Formula; Symmetry; Case; Functional; Remark; Result; observed
CsCaBN2; I-4m2; -; DFT-PBEsol; -; hole eff. mass (directional harmonic avg.) 1.452 m₀; -
ZnBeGe₂As₄; I-4, No. 82; -; PET-OMat-S (machine-learned potential); -; "Voigt–Reuss–Hill shear modulus 42.31 GPa; isotropic Young's modulus in the Voigt–Reuss–Hill (VRH) scheme 103.6 GPa; frequency of the highest optical mode at Γ in the computed cell 501.5 cm⁻¹; energy relative to the composition-weighted average of ZnGeAs₂ and BeGeAs₂ in their I-42d forms 9.374 meV atom⁻¹; isotropic Poisson ratio (VRH) 0.224; longitudinal wave speed cL in a polycrystal 4.915 km/s"; -
NiPrB₂; Amm2, No. 38; -; DFT-PBEsol; not the ground state; "mean density of states in a window of roughly ±0.2 eV centred on EF 2.189 states/eV per atom; avg. Fermi velocity vF 0.642 10⁵ m/s; spin polarization near the Fermi level 63.94 %; max. atomic spin moment ms 1.666 Bohr magnetons"; -
In₄AsN₂P; Cm, No. 8; -; DFT-PBEsol; -; "frequency of the highest optical mode at Γ in the computed cell 477.2 cm⁻¹; energy relative to the composition-weighted average of In₄N₃P and In₄As₃P in their Cm forms 85.10 meV atom⁻¹"; -
Sb₂SeSTe; Cc, No. 9; -; vdW-DF3-opt1; -; ΔEf -0.16 eV per atom; -
Ru₂MnNb; P4/mmm, No. 123; -; AM05; doubtful: it includes the strain energy of another functional's geometry; ΔEf -0.10 eV per atom; -
beryllium telluride; F-43m, No. 216; ε_biax = -1.2% in the (110) plane; DFT-r2SCAN; -; "density 5.089 g/cc; mean NN distance 2.430 Å; distance from tellurium to the closest atom in its first coordination shell 2.430 Å; maximum first-shell bond length around tellurium 2.445 Å; strain perpendicular to the (110) plane 0.593 %"; unstrained BeTe (zincblende, F-43m): density 5.09 g/cm³ (calculated density)
Sc₃MgO; Pm-3m, No. 221; [110], [001] shear strain component = +1.5%; DFT-r2SCAN; -; lowest optical phonon frequency at Γ (imaginary shown as negative) 206.8 cm⁻¹; -
AlBN2; P3m1; at 2 GPa; DFT-HSE06; -; calculated band-gap energy 5.64 eV; -
Ag₃Rb₂FrSb₂; R-3m, No. 166; -; MS2; -; calculated minimum direct energy gap 1.353 eV; -
bismuth orthotantalate; Cmc2₁, No. 36; -; DFT-HSE06; -; calculated band-gap energy 4.13 eV; BiTaO4 (phase not stated): band gap 2.6 eV
InTi₂N; C2/m, No. 12; -; DFT-r2SCAN; -; "cell parameter a 5.317 Å; b lattice parameter 3.070 Å; lattice parameter c 7.253 Å; density 6.496 g/cc; mean NN distance 2.316 Å; average distance from In to its 12 nearest neighbors 3.028 Å"; InTi2N (hexagonal, P63/mmc): density 6.54 g/cm³ (X-ray density)